Crystal; Case; Theory; Remark; Result
the reaction cyclo[CH2CH2CH2CH2CH2CH]* → cyclo[CH2CH2CH2CH2CHCH]* + H* on Ru(10-11); -; rev-vdW-DF2; not checked against measurements; ΔE of reaction with adsorbates at infinite separation -0.56 eV
*MoOI4 → *MoI4 + *O on Mo3Si(110) (Si-terminated); -; r2SCAN+rVV10//rev-vdW-DF2; this method puts whole depositions too far uphill; ΔE of reaction with adsorbates at infinite separation -0.24 eV
reaction Zr(N(CH3)2)* + H* → Zr* + HN(CH3)2* on Si-terminated ZrSi2(021) (axes c < a < b); -; RPBE//rev-vdW-DF2; this method puts whole depositions too far uphill; ΔE of reaction with adsorbates at infinite separation 1.29 eV
amorphous SiO2 with 4.1 OH per nm²; "reaction [C4H11O2Si]* + Ru(tmm)(CO)3 → [C4H11O2Si]Ru(tmm)(CO)2* + CO (Ru(tmm)(CO)3 = tricarbonyl(trimethylenemethane)ruthenium) at a full inhibitor layer of butyltrihydroxysilane (bound by Si(nBu)(OH)3 + H* → SiC4H11O2* + H2O; 2.8 per nm²), 1.45 nm² cell"; HSE06-D3(BJ)//r2SCAN+rVV10; "not checked against measurements; one patch of a glass that a learned potential made; the separated products may be too high; the slab has a lower form"; overall energy change of reaction from isolated reactants to isolated products 0.91 eV
surface reaction CCO_ads → CO_ads + C_ads over Mo(111); -; RPBE//rev-vdW-DF2; not checked against measurements; ΔE of reaction with adsorbates at infinite separation 0.52 eV
the reaction Mo((CH3)3CN)(NH3)* → Mo(NH3)* + (CH3)3CN* on Mo/N-terminated β-Mo2N(001); -; optB88-vdW//rev-vdW-DF2; this method puts whole depositions too far uphill; ΔE of reaction with adsorbates at infinite separation 0.19 eV
Cl atom transfer from adsorbed SiClI to the Si-terminated (112) surface of tetragonal MoSi2, leaving SiI*; -; optB88-vdW//rev-vdW-DF2; "not checked against measurements; the surface itself rearranges"; ΔE of reaction with adsorbates at infinite separation -0.23 eV
TiN (100), bare; "reaction [C5H7O2]* + MoCp2H2 → H* + [C5H7O2]MoH(C5H5)2* (MoCp2H2 = bis(cyclopentadienyl)dihydridomolybdenum) at a full inhibitor layer of acetylacetone (enol) (bound by Hacac → C5H7O2* + ½ H2; 3.4 per nm²), less one molecule per cell,, 1.78 nm² cell"; r2SCAN+rVV10; "not checked against measurements; a spectator ligand has slipped on or left its metal"; final-state energy with products adsorbed, relative to reactants at infinite separation 2.28 eV
(001)-(2×1) surface of Si0.5Ge0.5 strained to silicon (−2.0%), hydrogen-terminated away from the reaction site; reaction Ge2H6(g) → GeH3* + GeH3* (dissociative adsorption) at the two atoms of one dimer (bare Ge and bare Ge), 2.36 nm² cell; rev-vdW-DF2//r2SCAN+rVV10; "not checked against measurements; one random arrangement of the alloy; other bonds change too; the product isn't quite the equation's"; energy of the product relative to the separated reactants -0.61 eV
the reaction IrO(cod)* → IrO* + cod* on Ir(211); cod: 1,5-cyclooctadiene; optB88-vdW//rev-vdW-DF2; this method puts whole depositions too far uphill; ΔE of reaction with adsorbates at infinite separation -0.68 eV
dissociation of adsorbed CHCHCH2O into adsorbed CCHCH2O and H on Co(0001); -; rev-vdW-DF2; not checked against measurements; ΔE of reaction with adsorbates at infinite separation -0.29 eV
dissociation of adsorbed Si2Cl6 into 2 adsorbed SiCl3 on Si-terminated IrSi(011) (lattice parameters b < a < c); -; rev-vdW-DF2; not checked against measurements; ΔE of reaction with adsorbates at infinite separation -2.55 eV
SiClF3* → SiF3* + Cl* on C49 TiSi2(021) (Si-terminated, a < c < b setting); -; rev-vdW-DF2; not checked against measurements; ΔE of reaction with adsorbates at infinite separation -1.08 eV
reaction Ta((CH3)3CN)(N(CH3)2)* → Ta((CH3)3CN)* + N(CH3)2* on Al-terminated Al3Ta(110); -; rev-vdW-DF2; this method puts whole depositions too far uphill; ΔE of reaction with adsorbates at infinite separation 0.66 eV
the reaction RhCl(CO)2* → RhCl(CO)* + CO* on Rh(111) precovered with 3.0 Cl per nm²; 1.01 nm² cell; rev-vdW-DF2; this method puts whole depositions too far uphill; ΔE of reaction with adsorbates at infinite separation -0.49 eV
amorphous Si3N4 with 4.3 NH2 and 4.3 NH per nm²; reaction GeH4 → GeH3* + H* (with the H going to the surface's N, opening one of the surface's Si-N bonds), 1.16 nm² cell; HSE06-D3(BJ)//r2SCAN+rVV10; "not checked against measurements; its edge-sharing tetrahedra may be unusually reactive; one patch of a glass that a learned potential made; the slab has a lower form"; final-state energy with products adsorbed, relative to reactants at infinite separation -0.13 eV